Calculated properties

crystal & space group & system & theory & remark & result \\
\hline
MgNi$_{5}$ & - & slab model of the (010) surface, about 11 Å thick & r2SCAN meta-GGA & - & density of states within about 0.2 eV of the Fermi energy 0.962 states/eV per atom; spin polarization P close to the Fermi level -70.46 %; largest local spin magnetic moment μ$_{spin}$ 0.798 μ_B \\
Sc$_{3}$Ru$_{3}$Ge$_{2}$Si & P$\bar{6}$2m & Sc$_\text{Ru}$[0] defect, 27-atom cell, from the pure elements & DFT (PBEsol) & - & ΔE$_{f}$ 1.3 eV \\
TiNb$_{3}$Co$_{4}$Si$_{4}$ & Pm & - & r2SCAN meta-GGA & - & E$_{form}$ -0.2 eV atom⁻¹ \\
Tl$_{2}$WCl$_{4}$Br$_{2}$ & C2/m & Cl$_\text{Br}$[0] defect, 36-atom cell & r2SCAN meta-GGA & - & average outward breathing displacement of the defect's nearest neighbours -0.037 Å; maximum atomic displacement in the host lattice 0.064 Å \\
Ta2S & - & sheet & r2SCAN meta-GGA & - & unit cell dimension a 3.319 Å; thickness between the outermost atoms 6.932 Å \\
Pd$_{3}$NiS$_{4}$ & P4$_{2}$/m & V$_\text{S}$[0] defect, 32-atom cell, from the pure elements & optPBE-vdW & doubtful: it includes the strain energy of another functional's geometry & ΔE$_{f}$ 2.7 eV \\
Hf$_{2}$InN & R$\bar{3}$m & B$_\text{N}$ defect, 1 in 7 & r2SCAN meta-GGA & - & density of states within about 0.4 eV of the Fermi energy 0.346 states/eV per atom \\
Ca4YSe5 & I4/m & (110) surface, 13.0 Å film & TASK & doubtful & work function Φ 1.1 eV \\